Simulation summary

DD-PBE0 on HSE06 geometries predicts that the Cu-Sn pair (Cu_i–Sn_Hf) in monoclinic HfO2 (charge +2, spin 1/2, about C1 symmetry, nucleus: O with 1 Cu at 1.90 Å and 3 Hf at 2.13 to 2.20 Å, 1.9 Å from the atom with the most spin) has an isotropic hyperfine interaction with the oxygen-17 nucleus of -31.2 MHz, an anisotropic ¹⁷O hyperfine coupling constant b (A∥ = a + 2b) of -16.5 MHz, a ¹⁷O NQCC of -3.30 MHz and a Voronoi atomic spin population ρ of 0.090 electrons.
PBEsol on HSE06 geometries predicts that Ru replacing Al (Ru_Al) in corundum (Al2O3) (charge +1, spin 1, about C1 symmetry, nucleus: O with 3 Al at 1.87 to 2.01 Å and 1 Ru at 1.93 Å, 1.93 Å from the atom with the most spin) has an isotropic hyperfine interaction with the oxygen-17 nucleus of -1.62 MHz, an anisotropic ¹⁷O hyperfine coupling constant b (A∥ = a + 2b) of -5.93 MHz, a ¹⁷O NQCC of -3.05 MHz and a Voronoi atomic spin population ρ of 0.123 electrons.
PBEsol on HSE06 geometries predicts that Cu replacing Hf (Cu_Hf) in hafnon (HfSiO4) (charge 0, spin 3/2, about Cs symmetry, nucleus: O with 1 Si at 1.63 Å, 1 Cu at 1.99 Å and 1 Hf at 2.14 Å, 1.99 Å from the atom with the most spin, mean of 2 alike) (remark: a lower, rearranged state exists; the ground state is unsure) has an isotropic hyperfine interaction with the oxygen-17 nucleus of -15.4 MHz, an anisotropic ¹⁷O hyperfine coupling constant b (A∥ = a + 2b) of -12.5 MHz, a ¹⁷O NQCC of 5.00 MHz and a Voronoi atomic spin population ρ of 0.224 electrons.
PBEsol on HSE06 geometries gives Ca on Y's site next to Zr on Y's site in cubic Y2O3 (Ia-3) (charge +1, spin 1/2, on the Y site with 6 O at a mean 2.28 Å and the Y site with 6 O at a mean 2.28 Å, about C1 symmetry, nucleus: O with 4 Y at 2.22 to 2.37 Å, 2.98 Å from the atom with the most spin) an isotropic hyperfine interaction with the oxygen-17 nucleus of -5.11 MHz, an anisotropic ¹⁷O hyperfine coupling constant b (A∥ = a + 2b) of -11.6 MHz, a ¹⁷O NQCC of 1.22 MHz and a Voronoi atomic spin population ρ of 0.075 electrons.
r2SCAN on HSE06 geometries gives the Si-C pair (Si_Hf–C_O) in ordered Hf0.5Zr0.5O2 (No. 7) (polar orthorhombic phase, Hf and Zr in alternate (001) planes, charge -1, spin 1/2, on the O site with 2 Hf and 2 Zr at a mean 2.19 Å, about C1 symmetry, nucleus: O with 2 Zr at 2.12 to 2.26 Å and 2 Hf at 2.15 to 2.29 Å, 2.79 Å from the atom with the most spin) (remark: this charge is never the stable one; in a test radical the isotropic part was over 25% off the all-electron value) an isotropic hyperfine interaction with the oxygen-17 nucleus of -10.9 MHz and an anisotropic ¹⁷O hyperfine coupling constant b (A∥ = a + 2b) of -4.11 MHz.
r2SCAN on HSE06 geometries gives W on Zr's site in monoclinic ZrO2 (P21/c) (charge -1, spin 3/2, about C1 symmetry, nucleus: O with 2 Zr at 2.04 to 2.13 Å and 1 W at 2.12 Å, 2.12 Å from the atom with the most spin) (remark: in a test radical the isotropic part was over 25% off the all-electron value) an isotropic hyperfine interaction with the oxygen-17 nucleus of -0.94 MHz and an anisotropic ¹⁷O hyperfine coupling constant b (A∥ = a + 2b) of 1.00 MHz.
HSE gives the Sn-Ge pair (Sn_Si–Ge_Si) in alpha-quartz SiO2 (No. 154) (charge -1, spin 1/2, about C1 symmetry, nucleus: O with 1 Si at 1.58 Å and 1 Sn at 1.98 Å, 1.98 Å from the atom with the most spin) (remark: a lower, rearranged state exists) an isotropic hyperfine interaction with the oxygen-17 nucleus of -40.9 MHz, an anisotropic ¹⁷O hyperfine coupling constant b (A∥ = a + 2b) of -3.03 MHz, a ¹⁷O NQCC of -5.09 MHz, an EFG asymmetry (Vxx − Vyy)/Vzz of 0.38, a Voronoi atomic spin population ρ of 0.021 electrons and a net s-electron spin within the atom's projector augmented-wave sphere of 0.005 electrons.
r2SCAN on HSE06 geometries gives the vacancy-Ti pair (V_Mg–Ti_Mg) in cubic MgO (No. 225) (charge +2, spin 1, about C2v symmetry, nucleus: O with 5 Mg at 2.04 to 2.07 Å, 3.03 Å from the atom with the most spin, mean of 2 alike) (remark: HSE06, which gave the structure, may spread the hole too far; in a test radical the isotropic part was over 25% off the all-electron value) an isotropic hyperfine interaction with the oxygen-17 nucleus of -11.0 MHz and an anisotropic ¹⁷O hyperfine coupling constant b (A∥ = a + 2b) of -12.0 MHz.